First-principles data

Al2InAs3 [Cmc21, no. 36]
functional: r²SCAN+rVV10
density: 4.48 g/cc
ΔE vs. competing phases: 5 meV atom⁻¹
cohesive energy of the solid: 3.74 eV/atom

CsCu4As2 [R-3m]
functional: r²SCAN
net magnetization: 0.00 μB/atom

(01-1)-oriented Sn2(AsO4)(PO4)(OH)2·2H2O surface [P1, no. 1]
functional: r²SCAN
specific surface energy: 0.63 J/m^2

Na2Tl5Ag3Mg2Hg2S14 [C222]
functional: r²SCAN
volume: 25.8 Å^3/atom

BiBa2LiSe [P63/mmc, no. 194], neutral Se vacancy (V_Se), Se-rich chemical potentials
functional: r²SCAN
ΔEf: 5.08 eV

(116)-oriented Ga2Nb surface [I41/amd, no. 141], slab: large
functional: RPBE
RPBE adsorption energy of H: -0.23 eV

Fr2O [Pnma, no. 62]
functional: r²SCAN+rVV10
incompressibility: 20 GPa

VPbO3 [P4mm, no. 99]
functional: r²SCAN+rVV10
ΔEf: -2.17 eV/atom